Relaxed structures from a DFT study of these cases:
- a Ge dangling bond (backed by three O) with added O near the interface of GeO2 on Ge(001)
- a Ge dangling bond (backed by three O) near the interface of GeO2 on Ge(001)

They can include metastable forms and reference structures, such as a clean host or a free molecule. Learned potentials proposed many of the starting structures, and made any amorphous part.

A periodic cell (Ge124H5O64, net moment 1 μB), relaxed in r2SCAN:
193
Lattice="11.3532 0 0 0 11.3532 0 0.4811 -0.3806 28.5721" pbc="T T T"
H 4.25 9.332 0.036
O 5.048 4.765 0.128
O 5.8 0.536 0.487
O 3.17 2.816 0.842
O 8.63 8.201 0.779
H 11.176 5.405 1.054
Ge 7.193 1.324 1.263
Ge 1.984 7.432 1.251
Ge 9.797 9.45 1.329
Ge 1.983 1.608 1.386
Ge 4.287 4.011 1.528
Ge 10.187 4.335 1.507
Ge 3.829 9.151 1.474
Ge 7.469 7.089 1.605
Ge 8.589 11.167 2.635
Ge 0.179 2.712 2.718
Ge 2.922 5.636 2.724
Ge 0.192 8.366 2.699
Ge 3.038 11.154 2.709
Ge 5.914 2.74 2.825
Ge 5.734 8.335 2.809
Ge 8.739 5.569 3.004
Ge 10.064 1.244 4.069
Ge 7.178 9.833 4.148
Ge 4.48 1.228 4.155
Ge 1.547 4.167 4.161
Ge 4.392 6.899 4.248
Ge 1.514 9.865 4.162
Ge 7.256 4.143 4.296
Ge 10.201 7.01 4.271
Ge 3.016 2.713 5.532
Ge 8.71 2.674 5.599
Ge 2.964 8.411 5.584
Ge 8.666 8.437 5.572
Ge 0.099 11.246 5.596
Ge 5.805 5.53 5.695
Ge 0.201 5.551 5.682
Ge 5.85 11.228 5.659
Ge 1.56 1.327 6.968
Ge 10.099 4.123 7.034
Ge 7.257 7.011 7.007
Ge 4.396 9.809 7.023
Ge 10.053 9.836 7.043
Ge 7.279 1.296 7.051
Ge 4.388 4.095 7.06
Ge 1.6 6.99 7.066
Ge 2.971 -0.095 8.408
Ge 8.664 5.577 8.42
Ge 8.669 -0.107 8.507
Ge 0.178 2.726 8.457
Ge 5.84 2.707 8.47
Ge 3.004 5.558 8.492
Ge 5.835 8.408 8.456
Ge 11.49 8.404 8.456
Ge 7.253 4.177 9.846
Ge 1.577 9.836 9.838
Ge 4.383 1.3 9.858
Ge 10.117 1.318 9.89
Ge 1.569 4.144 9.906
Ge 4.437 6.988 9.891
Ge 10.061 6.982 9.872
Ge 7.227 9.829 9.907
Ge 5.766 -0.11 11.309
Ge 11.542 -0.12 11.297
Ge 3.007 2.725 11.329
Ge 8.695 2.793 11.264
Ge 5.842 5.557 11.316
Ge 11.485 5.576 11.307
Ge 3.007 8.442 11.28
Ge 8.653 8.401 11.326
Ge 7.199 1.401 12.591
Ge 1.612 1.268 12.741
Ge 1.574 7.026 12.661
Ge 7.218 6.984 12.75
Ge 10.124 9.822 12.704
Ge 4.415 4.165 12.757
Ge 10.089 4.168 12.762
Ge 4.364 9.845 12.789
Ge 8.625 -0.016 13.925
Ge 11.551 2.697 14.126
Ge 2.951 5.617 14.117
Ge 5.856 2.737 14.171
Ge 8.67 5.617 14.191
Ge 5.759 8.38 14.188
Ge 11.58 8.414 14.164
Ge 2.974 -0.1 14.308
Ge 7.302 9.878 15.334
Ge 10.052 1.263 15.427
Ge 1.607 4.14 15.523
Ge 7.254 4.186 15.598
Ge 10.169 6.991 15.582
Ge 4.521 1.281 15.664
Ge 4.225 7.052 15.658
Ge 1.522 9.826 15.774
Ge 9.144 8.959 16.616
Ge 10.853 10.803 16.847
Ge 6.032 -0.194 16.928
Ge 8.946 2.912 16.853
Ge 3.322 3.041 16.939
Ge 11.349 5.312 16.942
Ge 5.616 5.483 16.903
Ge 2.924 8.482 17.345
O 10.099 4.137 17.358
O 4.471 4.272 17.527
H 6.936 0.674 17.801
O 6.353 6.471 18.173
O 8.329 8.755 18.176
H 0.584 5.741 18.267
O 10.768 0.205 18.437
O 8.473 2.168 18.381
O 2.518 2.429 18.375
Ge 4.716 9.762 18.429
O 2.025 7.651 18.679
O 3.93 11.093 19.27
O 10.666 7.658 19.416
O 6.803 3.939 19.586
Ge 9.125 8.461 19.712
O 5.513 8.764 19.66
Ge 6.331 7.221 19.766
Ge 8.282 3.01 19.907
Ge 0.915 8.209 19.944
O 0.983 9.949 19.958
Ge 2.565 2.923 20.065
Ge 10.895 10.959 20.103
O 3.902 4.017 20.271
O 9.673 3.966 20.265
O 1.135 3.849 20.354
O 7.929 7.451 20.473
O 9.463 9.987 20.475
Ge 5.526 4.391 20.719
Ge 3.898 0.24 20.942
O 5.548 6.13 20.891
O 2.672 1.473 21.028
O 11.051 1.018 21.061
O 8.001 1.88 21.201
O 5.493 0.855 21.289
Ge 11.046 3.895 21.363
O 1.29 7.681 21.557
O 3.547 10.184 21.891
O 10.938 5.525 21.981
Ge 6.529 1.958 22.155
O 5.946 3.612 22.224
O 5.698 8.331 22.568
O 11.04 2.898 22.748
Ge 0.437 6.773 22.801
Ge 11.129 1.081 22.897
O 10.862 10.533 22.967
Ge 4.474 9.463 23.175
O 3.465 2.875 23.518
O 1.39 0.992 23.664
O 7.719 6.353 23.72
O 10.45 7.554 23.687
O 6.903 1.549 23.779
Ge 6.144 7.138 23.794
H 3.996 3.573 23.921
O 1.713 6.275 23.9
O 4.696 6.12 24.03
O 8.072 10.232 24.148
O 5.171 10.767 24.095
O 9.9 1.109 24.248
O 3.297 8.625 24.158
Ge 9.781 10.709 24.328
Ge 6.765 -0.017 24.517
Ge 2.188 2.244 24.533
Ge 9.259 6.629 24.615
Ge 3.2 6.931 24.57
O 10.077 5.139 25.031
O 1.258 3.629 25.064
O 6.134 8.241 25.175
O 2.983 1.524 25.945
O 10.185 10.01 25.887
Ge 11.283 4.261 25.959
O 8.784 7.506 26.073
O 6.76 0.397 26.219
O 3.066 6.689 26.308
O 1.67 10.273 26.345
Ge 7.142 7.913 26.547
O 10.465 2.95 26.798
O 0.458 7.821 26.777
Ge 11.524 9.543 26.868
Ge 2.749 0.145 26.952
O 0.705 5.199 27.25
O 6.388 6.485 27.213
O 4.286 10.704 27.292
Ge 1.656 6.675 27.371
Ge 6.027 10.811 27.47
O 8.148 4.284 27.626
O 6.912 9.278 27.615
Ge 9.404 3.173 28.169
O 1.902 0.593 28.43
Ge 6.979 5.346 28.398
O 8.664 1.61 28.536
O 11.039 9.877 28.532

A periodic cell (Ge124H5O64, charge -1), relaxed in r2SCAN:
193
Lattice="11.3532 0 0 0 11.3532 0 0.4811 -0.3806 28.5721" pbc="T T T"
O 5.022 4.814 0.147
H 4.401 9.247 0.082
O 5.781 0.491 0.634
O 8.572 8.23 0.824
O 3.152 2.828 0.86
H 11.138 5.402 1.02
Ge 7.187 1.338 1.316
Ge 2.041 7.429 1.28
Ge 9.758 9.475 1.335
Ge 1.951 1.65 1.459
Ge 4.282 4.02 1.545
Ge 10.163 4.333 1.514
Ge 3.874 9.158 1.495
Ge 7.457 7.096 1.683
Ge 0.202 8.387 2.66
Ge 3.051 11.17 2.703
Ge 8.596 11.188 2.67
Ge 0.168 2.753 2.774
Ge 5.915 2.768 2.848
Ge 2.942 5.636 2.762
Ge 5.736 8.343 2.878
Ge 8.755 5.578 3.036
Ge 10.064 1.261 4.106
Ge 4.478 1.247 4.171
Ge 1.546 4.199 4.207
Ge 1.522 9.874 4.155
Ge 7.184 9.854 4.189
Ge 7.258 4.161 4.326
Ge 4.393 6.903 4.297
Ge 10.22 7.039 4.276
Ge 3.013 2.721 5.546
Ge 8.701 2.685 5.62
Ge 2.955 8.42 5.596
Ge 8.676 8.451 5.581
Ge 0.109 11.25 5.6
Ge 5.811 5.537 5.726
Ge 0.199 5.582 5.704
Ge 5.844 11.249 5.675
Ge 1.561 1.33 6.982
Ge 10.095 4.137 7.048
Ge 7.266 7.023 7.024
Ge 4.392 9.819 7.036
Ge 7.276 1.306 7.075
Ge 4.389 4.097 7.081
Ge 1.602 7.004 7.094
Ge 10.062 9.842 7.058
Ge 2.967 -0.092 8.413
Ge 8.661 5.581 8.428
Ge 8.671 -0.103 8.509
Ge 0.173 2.73 8.456
Ge 5.838 2.709 8.483
Ge 3.005 5.562 8.5
Ge 5.834 8.415 8.458
Ge 11.49 8.41 8.467
Ge 4.38 1.298 9.866
Ge 10.114 1.321 9.9
Ge 1.568 4.14 9.91
Ge 7.252 4.179 9.857
Ge 4.441 6.989 9.9
Ge 10.061 6.981 9.879
Ge 1.576 9.838 9.851
Ge 7.229 9.831 9.913
Ge 5.763 -0.113 11.301
Ge 11.536 -0.123 11.296
Ge 3.004 2.72 11.323
Ge 8.69 2.791 11.264
Ge 5.84 5.554 11.316
Ge 11.48 5.567 11.296
Ge 3.007 8.44 11.276
Ge 8.651 8.395 11.318
Ge 7.184 1.402 12.593
Ge 1.609 1.261 12.741
Ge 1.57 7.013 12.65
Ge 7.225 6.975 12.75
Ge 10.112 9.816 12.704
Ge 4.408 4.159 12.754
Ge 10.088 4.164 12.761
Ge 4.369 9.839 12.786
Ge 8.605 -0.027 13.907
Ge 11.549 2.69 14.105
Ge 2.947 5.61 14.098
Ge 11.571 8.391 14.143
Ge 5.835 2.732 14.166
Ge 8.67 5.605 14.184
Ge 5.767 8.375 14.166
Ge 2.978 -0.112 14.294
Ge 7.29 9.874 15.338
Ge 10.042 1.252 15.396
Ge 1.611 4.125 15.507
Ge 7.25 4.171 15.591
Ge 4.254 7.026 15.629
Ge 10.17 6.971 15.587
Ge 4.503 1.276 15.673
Ge 1.547 9.774 15.746
Ge 9.149 8.955 16.584
Ge 10.879 10.768 16.738
Ge 8.926 2.88 16.822
Ge 6.002 -0.209 16.93
Ge 3.313 3.043 16.94
Ge 11.343 5.269 16.916
Ge 5.626 5.474 16.892
O 10.08 4.104 17.324
Ge 2.946 8.404 17.305
O 4.484 4.258 17.522
H 6.899 0.648 17.821
O 6.339 6.505 18.156
O 8.386 8.846 18.19
H 0.578 5.616 18.262
O 10.796 0.16 18.356
O 8.454 2.175 18.377
O 2.486 2.483 18.399
Ge 4.673 9.753 18.429
O 2.079 7.421 18.579
O 10.659 7.498 19.315
O 3.873 11.061 19.3
O 6.769 3.99 19.554
Ge 6.342 7.253 19.75
Ge 9.187 8.406 19.679
O 5.535 8.798 19.653
O 1.098 9.726 19.672
Ge 0.939 7.991 19.802
Ge 8.246 3.065 19.869
Ge 11.082 10.797 19.921
Ge 2.598 2.964 20.084
O 9.663 4.026 20.203
O 3.843 4.173 20.24
O 7.955 7.452 20.444
O 1.122 3.778 20.5
O 9.715 9.852 20.516
Ge 5.492 4.444 20.697
O 11.531 0.747 20.946
O 5.579 6.178 20.904
Ge 3.997 0.265 20.952
O 5.615 0.884 21.137
O 2.842 1.569 21.088
O 8.041 1.989 21.216
Ge 10.962 3.868 21.364
O 1.206 7.565 21.47
O 3.643 10.312 22.018
Ge 6.537 1.981 22.139
O 5.867 3.613 22.172
O 10.914 5.376 22.201
O 10.674 2.683 22.608
O 5.727 8.426 22.592
Ge 11.278 1.046 22.662
Ge 0.403 6.751 22.815
O 10.245 -0.237 23.157
Ge 4.617 9.627 23.322
O 3.413 2.869 23.611
O 10.388 7.574 23.596
O 1.332 0.993 23.693
O 7.685 6.38 23.713
O 6.834 1.68 23.776
Ge 6.101 7.16 23.753
O 4.626 6.153 23.907
O 1.684 6.4 23.947
H 3.997 3.51 24.034
O 3.333 8.736 24.16
O 5.29 10.905 24.243
O 7.848 10.068 24.305
Ge 3.218 7.046 24.55
Ge 2.12 2.259 24.603
Ge 9.206 6.721 24.611
Ge 9.431 10.785 24.682
Ge 6.938 0.242 24.797
O 1.006 3.581 24.866
O 10.057 5.281 25.14
O 5.93 8.119 25.22
O 8.684 0.797 25.417
O 10.48 9.741 25.582
Ge 11.256 4.323 25.982
O 8.692 7.616 26.041
O 2.786 1.56 26.062
O 3.107 6.78 26.289
O 6.251 0.747 26.366
Ge 7.048 8.013 26.53
O 1.672 10.228 26.498
O 10.436 3.016 26.817
Ge 11.512 9.475 26.924
O 11.802 7.758 27.011
Ge 2.628 0.188 27.11
O 0.895 5.123 27.202
O 6.381 6.636 27.379
Ge 1.757 6.65 27.415
O 6.868 9.479 27.46
O 8.126 4.354 27.65
O 4.12 10.787 27.629
Ge 5.874 10.951 27.568
Ge 9.345 3.19 28.179
O 1.725 0.704 28.527
O 8.585 1.64 28.541
Ge 6.964 5.398 28.464
O 10.793 9.947 28.456

A periodic cell (Ge124H5O64, charge -1), relaxed in r2SCAN:
193
Lattice="11.3532 0 0 0 11.3532 0 0.4811 -0.3806 28.5721" pbc="T T T"
H 4.278 9.135 0.037
O 10.824 10.146 0.185
O 4.816 5.178 0.296
O 9.399 2.849 0.414
H 11.12 4.978 0.543
O 5.516 0.256 0.657
O 8.703 8.172 0.725
O 3.206 2.801 0.812
Ge 7.116 1.244 0.86
Ge 1.999 7.406 1.305
Ge 2.046 1.589 1.423
Ge 10.283 4.054 1.429
Ge 7.565 6.979 1.475
Ge 3.888 9.056 1.501
Ge 9.79 9.431 1.46
Ge 4.306 4.006 1.556
Ge 8.47 11.205 2.555
Ge 6.006 2.616 2.666
Ge 3.099 11.089 2.676
Ge 0.269 2.611 2.814
Ge 2.903 5.551 2.768
Ge 5.814 8.198 2.766
Ge 0.194 8.312 2.755
Ge 8.818 5.423 2.856
Ge 10.056 1.132 4.048
Ge 4.535 1.208 4.094
Ge 7.229 9.748 4.107
Ge 7.28 4.048 4.189
Ge 1.567 4.108 4.241
Ge 4.422 6.829 4.233
Ge 10.217 6.869 4.238
Ge 1.564 9.819 4.16
Ge 3.064 2.635 5.527
Ge 8.729 2.616 5.546
Ge 8.69 8.331 5.526
Ge 5.86 5.444 5.636
Ge 3.014 8.362 5.566
Ge 0.123 11.181 5.583
Ge 5.874 11.158 5.592
Ge 0.197 5.475 5.714
Ge 7.304 1.227 7.006
Ge 1.584 1.269 6.962
Ge 4.44 4.03 7.037
Ge 10.093 4.044 7.042
Ge 1.631 6.937 7.047
Ge 7.279 6.938 6.987
Ge 10.085 9.742 7.011
Ge 4.432 9.771 7.009
Ge 5.88 2.639 8.443
Ge 0.2 2.668 8.444
Ge 8.679 5.517 8.411
Ge 0.174 8.344 8.44
Ge 5.866 8.357 8.426
Ge 2.999 11.207 8.392
Ge 3.044 5.502 8.456
Ge 8.701 11.18 8.457
Ge 4.41 1.254 9.848
Ge 7.278 4.115 9.838
Ge 1.608 9.786 9.828
Ge 10.141 1.255 9.872
Ge 1.599 4.1 9.887
Ge 4.465 6.94 9.869
Ge 10.09 6.927 9.86
Ge 7.26 9.78 9.885
Ge 8.729 2.74 11.243
Ge 5.803 -0.151 11.285
Ge 3.035 2.687 11.311
Ge 5.869 5.51 11.288
Ge 11.518 5.532 11.29
Ge 3.04 8.397 11.258
Ge 8.689 8.362 11.304
Ge 0.218 11.183 11.276
Ge 7.232 1.363 12.586
Ge 1.626 1.234 12.727
Ge 4.441 4.137 12.744
Ge 7.253 6.937 12.726
Ge 1.597 6.998 12.654
Ge 10.15 9.79 12.699
Ge 10.119 4.125 12.751
Ge 4.4 9.805 12.77
Ge 8.661 -0.044 13.919
Ge 5.894 2.72 14.146
Ge 11.566 2.655 14.117
Ge 2.98 5.596 14.094
Ge 8.704 5.585 14.173
Ge 5.808 8.348 14.153
Ge 0.246 8.386 14.161
Ge 3.006 -0.13 14.273
Ge 7.351 9.835 15.324
Ge 10.051 1.253 15.459
Ge 1.632 4.114 15.494
Ge 4.552 1.264 15.623
Ge 7.288 4.167 15.602
Ge 4.278 7.031 15.631
Ge 10.191 6.959 15.594
Ge 1.552 9.813 15.763
Ge 9.194 8.948 16.63
Ge 10.892 10.8 16.844
Ge 6.076 -0.198 16.872
Ge 8.95 2.904 16.904
Ge 3.366 3.034 16.877
Ge 11.378 5.266 16.92
Ge 5.649 5.471 16.888
Ge 2.981 8.462 17.284
O 10.155 4.08 17.418
O 4.504 4.253 17.523
H 6.972 0.658 17.766
H 0.642 5.699 18.233
O 6.406 6.428 18.197
O 8.418 8.839 18.237
O 2.571 2.433 18.343
Ge 4.746 9.786 18.367
O 10.732 0.221 18.469
O 8.422 2.237 18.479
O 2.124 7.564 18.625
O 4.01 -0.188 19.218
O 10.736 7.607 19.396
O 6.586 3.911 19.637
O 5.554 8.799 19.612
Ge 6.371 7.26 19.74
Ge 9.213 8.433 19.739
O 1.089 9.902 19.752
Ge 1.011 8.155 19.851
Ge 2.541 3.018 19.982
Ge 8.139 3.127 19.951
Ge 11.015 10.881 20.051
O 0.929 3.606 20.236
O 3.658 4.344 20.249
O 9.48 4.182 20.287
O 7.967 7.464 20.476
O 9.669 9.886 20.617
Ge 5.326 4.504 20.723
Ge 3.983 0.316 20.875
O 5.583 6.22 20.933
O 2.924 1.691 21.05
O 11.331 0.762 21.209
Ge 10.929 4.029 21.255
O 5.602 0.777 21.366
O 7.948 2.141 21.39
O 1.388 7.79 21.513
O 11.116 5.643 21.804
O 3.49 10.319 21.844
Ge 6.408 2.064 22.224
O 5.544 3.597 22.21
O 5.707 8.548 22.505
O 10.723 2.994 22.64
Ge 0.49 6.898 22.742
Ge 11.301 1.358 22.856
Ge 4.422 9.597 23.128
O 10.44 7.802 23.371
O 1.548 1.363 23.548
O 7.732 6.534 23.525
Ge 6.129 7.272 23.656
O 10.278 0.406 23.866
O 6.617 1.813 23.927
O 4.688 6.249 23.861
O 1.683 6.39 23.917
H 3.889 3.612 24.028
O 3.234 8.71 24.032
O 4.998 10.91 24.12
O 2.969 3.817 24.237
Ge 9.277 6.907 24.375
Ge 3.219 7.027 24.518
O 10.323 5.507 24.632
O 7.921 10.792 24.716
Ge 6.41 0.303 24.787
Ge 2.011 2.485 24.822
O 6.108 8.282 25.096
Ge 9.393 0.176 25.344
O 0.472 3.116 25.383
Ge 11.14 4.638 25.932
O 8.814 7.735 25.852
O 2.979 1.576 25.965
O 9.085 1.674 26.206
O 1.391 10.576 26.247
O 3.193 6.964 26.265
O 10.009 10.256 26.345
Ge 7.151 7.928 26.44
O 6.156 0.614 26.481
O 0.519 7.963 26.692
O 1.057 5.315 26.907
Ge 2.622 0.206 26.99
O 9.808 4.322 26.991
O 6.638 6.34 26.963
Ge 11.488 9.642 27.03
Ge 1.778 6.866 27.343
O 3.986 10.496 27.305
Ge 8.992 2.853 27.507
O 6.828 9.29 27.49
Ge 5.715 10.689 27.605
O 7.409 3.571 27.791
Ge 6.924 5.217 28.307
O 1.821 0.72 28.451

A periodic cell (Ge124H5O64, charge -1), relaxed in r2SCAN:
193
Lattice="11.3532 0 0 0 11.3532 0 0.4811 -0.3806 28.5721" pbc="T T T"
H 4.276 9.238 0.04
O 5.027 4.846 0.106
O 10.78 10.166 0.132
O 5.696 0.511 0.635
O 3.227 2.77 0.835
O 8.669 8.192 0.752
H 11.045 5.164 0.961
Ge 7.189 1.314 1.258
Ge 9.986 4.046 1.258
Ge 1.983 7.458 1.309
Ge 9.82 9.41 1.426
Ge 1.961 1.665 1.466
Ge 4.307 4.021 1.499
Ge 3.87 9.121 1.495
Ge 7.608 6.949 1.555
Ge 8.612 11.177 2.642
Ge 0.153 2.793 2.723
Ge 2.922 5.602 2.717
Ge 5.805 8.223 2.737
Ge 3.063 11.154 2.683
Ge 5.963 2.791 2.805
Ge 0.202 8.343 2.786
Ge 8.913 5.457 2.953
Ge 4.525 1.232 4.123
Ge 10.126 1.243 4.073
Ge 7.203 9.779 4.112
Ge 1.563 4.148 4.188
Ge 4.423 6.867 4.226
Ge 1.564 9.868 4.18
Ge 7.323 4.178 4.28
Ge 10.211 6.962 4.31
Ge 3.069 2.709 5.519
Ge 8.735 2.661 5.576
Ge 3.009 8.39 5.569
Ge 8.701 8.43 5.566
Ge 0.129 11.232 5.605
Ge 5.881 11.2 5.615
Ge 0.235 5.531 5.705
Ge 5.834 5.507 5.684
Ge 1.601 1.321 6.959
Ge 7.313 1.27 7.028
Ge 10.123 4.096 7.038
Ge 7.282 7.002 6.997
Ge 4.432 9.797 7.013
Ge 4.429 4.075 7.069
Ge 1.64 6.974 7.069
Ge 10.086 9.817 7.053
Ge 3.002 -0.11 8.389
Ge 0.21 2.708 8.449
Ge 8.688 5.56 8.402
Ge 0.174 8.384 8.447
Ge 5.867 8.397 8.444
Ge 5.883 2.677 8.453
Ge 3.041 5.542 8.486
Ge 8.701 11.238 8.494
Ge 4.416 1.281 9.849
Ge 7.288 4.153 9.836
Ge 1.61 9.821 9.83
Ge 10.148 1.303 9.89
Ge 1.599 4.129 9.901
Ge 4.471 6.975 9.887
Ge 10.091 6.959 9.861
Ge 7.261 9.817 9.899
Ge 0.218 -0.143 11.281
Ge 5.797 -0.126 11.293
Ge 3.037 2.704 11.311
Ge 8.729 2.78 11.255
Ge 5.874 5.535 11.293
Ge 11.508 5.553 11.292
Ge 3.039 8.431 11.265
Ge 8.686 8.384 11.305
Ge 7.226 1.388 12.587
Ge 1.595 7.013 12.642
Ge 1.636 1.246 12.73
Ge 4.443 4.149 12.739
Ge 7.254 6.959 12.731
Ge 10.147 9.806 12.696
Ge 10.117 4.15 12.762
Ge 4.397 9.83 12.782
Ge 8.65 -0.035 13.912
Ge 11.573 2.668 14.105
Ge 2.974 5.603 14.077
Ge 0.242 8.388 14.15
Ge 5.876 2.727 14.154
Ge 8.697 5.6 14.177
Ge 5.799 8.362 14.155
Ge 3.004 -0.119 14.292
Ge 7.335 9.852 15.328
Ge 10.068 1.247 15.428
Ge 1.636 4.121 15.484
Ge 7.281 4.168 15.592
Ge 4.272 7.02 15.617
Ge 10.192 6.962 15.587
Ge 4.535 1.278 15.657
Ge 1.558 9.785 15.759
Ge 9.181 8.943 16.608
Ge 8.959 2.895 16.848
Ge 10.894 10.771 16.796
Ge 6.047 -0.208 16.893
Ge 3.339 3.051 16.915
Ge 11.377 5.263 16.907
Ge 5.641 5.465 16.878
Ge 2.962 8.405 17.295
O 10.145 4.08 17.382
O 4.491 4.268 17.544
H 6.936 0.628 17.814
O 6.382 6.485 18.148
H 0.64 5.648 18.233
O 8.422 8.826 18.223
O 10.773 0.147 18.435
O 8.455 2.193 18.409
O 2.48 2.494 18.367
Ge 4.709 9.757 18.372
O 2.117 7.462 18.625
O 3.933 -0.234 19.211
O 10.696 7.491 19.388
O 6.671 3.942 19.553
O 5.549 8.812 19.632
Ge 6.347 7.259 19.72
Ge 9.2 8.374 19.717
Ge 0.977 8.016 19.845
O 1.095 9.758 19.759
Ge 8.177 3.072 19.886
Ge 2.534 2.984 20.041
Ge 11.043 10.782 20
O 9.54 4.087 20.266
O 3.744 4.217 20.275
O 1.018 3.74 20.43
O 7.944 7.432 20.462
O 9.696 9.81 20.6
Ge 5.411 4.476 20.674
Ge 3.921 0.262 20.873
O 5.535 6.205 20.868
O 2.793 1.578 21.038
O 11.412 0.695 21.1
O 7.946 1.999 21.248
O 5.529 0.795 21.299
Ge 10.901 3.923 21.348
O 1.284 7.581 21.511
O 3.497 10.233 21.837
Ge 6.435 2.021 22.142
O 5.779 3.645 22.165
O 10.899 5.451 22.151
O 10.63 2.776 22.629
O 5.693 8.466 22.605
Ge 11.256 1.158 22.777
Ge 0.458 6.751 22.825
Ge 4.396 9.54 23.157
O 10.179 0.065 23.572
O 1.409 1.111 23.649
O 3.372 3.062 23.612
O 7.714 6.49 23.713
O 10.492 7.603 23.66
O 6.691 1.7 23.815
Ge 6.121 7.241 23.813
O 1.728 6.26 23.925
H 3.957 3.709 24.024
O 4.68 6.201 23.991
O 3.185 8.666 24.055
O 4.929 10.879 24.143
Ge 2.14 2.366 24.626
Ge 9.248 6.779 24.622
Ge 3.193 7 24.578
O 7.823 10.566 24.638
Ge 6.406 0.238 24.71
O 0.907 3.558 24.938
Ge 9.332 0.005 25.092
O 9.97 5.274 25.168
O 6.036 8.286 25.223
O 8.936 1.623 25.633
O 2.919 1.642 26.016
O 8.776 7.783 25.987
Ge 11.236 4.42 26.05
O 3.113 6.871 26.316
O 10.075 10.317 26.255
O 1.521 10.506 26.308
O 6.227 0.704 26.383
Ge 7.122 8.022 26.561
O 0.489 7.957 26.672
Ge 11.507 9.65 26.984
Ge 2.631 0.271 27.056
Ge 8.876 2.562 27.134
O 10.505 3.228 27.105
O 0.893 5.313 27.145
O 7.765 3.916 27.172
O 6.555 6.506 27.2
Ge 1.698 6.854 27.399
O 6.863 9.444 27.546
O 4.078 10.703 27.452
Ge 5.821 10.883 27.614
Ge 7.08 5.177 28.258
O 8.58 1.344 28.357
O 1.769 0.754 28.489
